Simulation summary

At the DFT-PBE level, orthorhombic AuCuSn2 (Imm2) (+3% biaxial strain in the (100) plane, other dimensions held) shows a mean distance to the nearest neighbour of 2.752 Å, a shortest distance from Au to its first shell of neighbours of 2.752 Å and a longest distance from Au to its first shell of neighbours of 2.980 Å.

At the rev-vdW-DF2 level, trigonal GeBi4Te7 (P-3m1) (+2.25% shear strain between [11-20] and [1-100]) shows a mean distance to the nearest neighbour of 3.070 Å, a shortest distance from Ge to its first shell of neighbours of 3.007 Å and a longest distance from Ge to its first shell of neighbours of 3.042 Å.

According to DFT (r2SCAN), orthorhombic RuV2WO10 (Pmn21) (+3% biaxial strain in the (001) plane, other dimensions held) has a mean distance to the nearest neighbour of 1.755 Å, a shortest distance from Ru to its first shell of neighbours of 1.747 Å and a longest distance from Ru to its first shell of neighbours of 1.858 Å.

According to PBE+D3(BJ), orthorhombic NbMo2ReS8 (Imm2) (+1.5% biaxial strain in the (010) plane, other dimensions held) has a mean distance to the nearest neighbour of 2.409 Å, a shortest distance from S to its first shell of neighbours of 2.395 Å and a longest distance from S to its first shell of neighbours of 2.457 Å.